Crystal	Space group	Theory	Remark	net magnetic moment μ [μB per atom]	measured
orthorhombic Pt5GdB2	Cmc21	r²SCAN	the magnetic order is undecided	0.00	-
rhombohedral Nb2HfN2	R-3m	GGA-PBE	-	0.00	-
LiAlSiO4	I-4	r²SCAN	-	0.00	-
trigonal Mg2CeC2	P-3m1	r²SCAN	-	0.00	-
calcite-type FeCO3	-	GGA-PBE	-	0.00	-
Ti6PbBi3	R3m	r²SCAN	-	0.00	-
monoclinic Cr2O5	C2/m	r2SCAN+U	-	0.00	-
tetragonal RuBaH8	I422	r²SCAN	-	0.00	-
orthorhombic Pt3Y2Si5	Ibam	r²SCAN	-	0.00	-
hexagonal BeNi3Ti2	P63/mmc	r²SCAN	-	0.27	-
cubic HfPbF6	Fm-3m	HSE	-	0.00	-
EuAuIn2	Cmcm	GGA-PBE	-	1.76	-
monoclinic Bi2RbF7	C2/m	r²SCAN	-	0.00	-
hexagonal ZnNaSb	P-6m2	HSE	-	0.00	-
trigonal PdLi2Te2	P-3m1	r2SCAN+rVV10	-	0.00	-
monoclinic MnBeO3	C2/m	r2SCAN+U	-	0.00	-
LiOsO3	R32	r²SCAN	-	0.00	-
tetragonal Ir2Os2CeB4	P42	GGA-PBE	-	0.03	-
Sc3Zr3N2S4	P-6m2	r²SCAN	the magnetic order is undecided	0.00	-
monoclinic MnNiF6	C2/m	r2SCAN+U	-	0.62	MnNiF6 (phase not stated): saturation moment per atom 0.569 μB (4.2 K)
FeO(OH)	P1	r²SCAN	-	0.00	-
rhombohedral Cd14Pt3Ba2	R-3m	r²SCAN	-	0.00	-
CuHg2AsSe4	Cmc21	r2SCAN+rVV10	-	0.00	-
orthorhombic Ta3Ti2C3N2	Immm	r²SCAN	-	0.00	-